Calculated properties

Cs4Sb2O5 in Cm
functional: HSE06
lattice constant a: 10.84 Å
lattice constant b: 7.009 Å
lattice constant c: 8.210 Å
density: 4.611 g/cm³
mean distance to the nearest neighbour: 2.334 Å
β of the conventional cell: 99.14 °

Ta3Nb4Rh in P4/mmm
functional: r2SCAN
lattice constant a: 3.270 Å
lattice constant c: 13.06 Å
density: 12.10 g/cm³
mean distance to the nearest neighbour: 2.818 Å
shortest distance between two atoms: 2.789 Å

AlAu2Zr in Fm-3m, substitutional Nb on the Zr site, 1 in 8
functional: r2SCAN
lattice constant a: 6.596 Å
mean distance from the doped site to its 8 nearest neighbours: 2.829 Å
change in volume per atom: -0.607 %

Al2InAsSb2 in Cm
functional: HSE06
lattice constant a: 7.498 Å
lattice constant b: 4.334 Å
lattice constant c: 10.68 Å
density: 4.663 g/cm³
mean distance to the nearest neighbour: 2.632 Å
mean distance from As to its 4 nearest neighbours: 2.606 Å

TiCdTeO6 in P312
functional: r2SCAN
lattice constant a: 5.161 Å
lattice constant c: 4.807 Å

ordered Hf0.5Ti0.5Ni2 in F-43m, substitutional Pt on the Ni site, 1 in 16
functional: r2SCAN
lattice constant a: 6.807 Å
mean distance from the doped site to its 6 nearest neighbours: 2.499 Å
change in volume per atom: 2.159 %

PbMgSSe in P-6m2, substitutional Al on the Mg site, under +1.6% of biaxial strain in the (0001) plane (on the ordered crystal's own axes), 12.5% Al
functional: PBEsol
lattice constant a: 3.982 Å
lattice constant c: 13.75 Å
mean distance from the doped site to its 7 nearest neighbours: 2.671 Å
change in volume per atom: 0.400 %

AlCu4 in P2_13, substitutional Pb on the Al site, 1 in 8
functional: r2SCAN
lattice constant a: 6.302 Å
mean distance from the doped site to its 12 nearest neighbours: 2.679 Å
change in volume per atom: 2.701 %

ZnAuTi4 in P4/mmm
functional: r2SCAN
lattice constant a: 3.029 Å
lattice constant c: 10.79 Å

Sr2MoO5 in C2/m, Pb substituting for Sr (6-fold site), 1 in 8
functional: HSE06
lattice constant a: 12.74 Å
lattice constant b: 6.342 Å
lattice constant c: 7.147 Å
mean distance from the doped site to its 6 nearest neighbours: 2.718 Å
change in volume per atom: 1.353 %

Pd2Co3Fe5 in P4/mmm
functional: PBEsol
lattice constant a: 2.733 Å
lattice constant c: 15.97 Å
density: 9.310 g/cm³
mean distance to the nearest neighbour: 2.484 Å
shortest distance between two atoms: 2.398 Å

ZnFeY2C in P4/mmm
functional: r2SCAN
lattice constant a: 4.957 Å
lattice constant c: 3.634 Å

V4SiSb2 in I4/mcm
functional: r2SCAN
lattice constant a: 9.856 Å
lattice constant c: 4.646 Å
density: 6.996 g/cm³
mean distance to the nearest neighbour: 2.512 Å
shortest distance between two atoms: 2.323 Å

ullmannite-type IrSbSe in P2_13
functional: HSE06
lattice constant a: 6.189 Å
density: 11.01 g/cm³
mean distance to the nearest neighbour: 2.564 Å
mean distance from Se to its 4 nearest neighbours: 2.564 Å
expt.: a = 6.184 Å (pyrite type, 298 K, ordered), density = 11.04 g/cm³ (pyrite type, 298 K, ordered, X-ray density)

magnesium acetylide in P4_2/mnm
functional: HSE06
lattice constant a: 3.926 Å
lattice constant c: 4.944 Å
expt.: a = 3.92, c = 5.02 Å (tetragonal)

Cu2Mg2Ca in P-1
functional: PBEsol
lattice constant a: 4.014 Å
lattice constant b: 5.176 Å
lattice constant c: 5.543 Å
density: 3.440 g/cm³
mean distance to the nearest neighbour: 2.641 Å
mean distance from Ca to its 6 nearest neighbours: 3.028 Å

D019 Ti3In in P63/mmc
functional: r2SCAN
lattice constant a: 5.904 Å
lattice constant c: 4.777 Å
expt.: a = 5.89 Å (D0_19 (Ni3Sn type), 298 K, X-ray diffraction)

ordered NbAs0.5P0.5 in C2
functional: r2SCAN
lattice constant a: 4.809 Å
lattice constant b: 11.63 Å
lattice constant c: 7.585 Å

CrAgO3F in C2/m, substitutional N on the O site (1-fold site), 8.33% N
functional: r2SCAN+D3(BJ)
lattice constant a: 9.129 Å
lattice constant b: 7.587 Å
lattice constant c: 4.862 Å
mean distance from the doped site to its nearest neighbour: 1.663 Å
change in volume per atom: -0.145 %

SnMn3C in Pm-3m, substitutional P on the C site, 1 in 8
functional: r2SCAN
lattice constant a: 4.202 Å
mean distance from the doped site to its 6 nearest neighbours: 2.262 Å
change in volume per atom: 4.121 %

Pd2Eu5 in C2/c
functional: PBEsol
lattice constant a: 16.54 Å
lattice constant b: 6.595 Å
lattice constant c: 7.627 Å
density: 7.829 g/cm³
mean distance to the nearest neighbour: 2.956 Å
β of the conventional cell: 97.31 °

KRb2As in Cmcm
functional: HSE06
lattice constant a: 5.905 Å
lattice constant c: 10.89 Å
density: 2.877 g/cm³
mean distance to the nearest neighbour: 3.513 Å
mean distance from As to its 11 nearest neighbours: 3.698 Å

wurtzite indium phosphide, substitutional Mn on the In site, 1 in 18
functional: r2SCAN
lattice constant a: 4.149 Å
lattice constant c: 6.834 Å
mean distance from the doped site to its 4 nearest neighbours: 2.424 Å
change in volume per atom: -1.117 %

PdRb2H6 in Fm-3m, substitutional Sr on the Rb site, 1 in 8
functional: r2SCAN
lattice constant a: 8.353 Å
mean distance from the doped site to its 12 nearest neighbours: 2.780 Å
change in volume per atom: -5.957 %

Ba2As in Fm-3m
functional: r2SCAN
lattice constant a: 7.849 Å
density: 4.803 g/cm³
mean distance to the nearest neighbour: 3.399 Å
shortest distance between two atoms: 3.399 Å

Sn3Si8C3 in Cm
functional: PBEsol
lattice constant a: 5.919 Å
lattice constant b: 3.420 Å
lattice constant c: 24.70 Å

HfCu2Tl2Se4 in C2/m
functional: HSE06
lattice constant a: 14.48 Å
lattice constant b: 3.934 Å
lattice constant c: 7.982 Å
density: 7.969 g/cm³
mean distance to the nearest neighbour: 2.650 Å
β of the conventional cell: 109.2 °

rock-salt InAs in Fm-3m, S substituting for As, 1 in 16
functional: r2SCAN
lattice constant a: 5.677 Å
mean distance from the doped site to its 6 nearest neighbours: 2.830 Å
change in volume per atom: -0.378 %

InHg2AgSe4 in I-42m
functional: PBEsol
lattice constant a: 6.096 Å
lattice constant c: 12.08 Å

MgAuIn in F-43m, Sn substituting for In, 1 in 16
functional: r2SCAN
lattice constant a: 6.454 Å
mean distance from the doped site to its 4 nearest neighbours: 2.785 Å
change in volume per atom: -0.041 %

LuBiO3 in R3c, Sb substituting for Bi, 25% Sb
functional: HSE06
lattice constant a: 6.072 Å
lattice constant c: 15.56 Å
mean distance from the doped site to its 6 nearest neighbours: 2.534 Å
change in volume per atom: 5.468 %

FeCo3Si4 in R3
functional: r2SCAN
lattice constant a: 6.225 Å
lattice constant c: 7.605 Å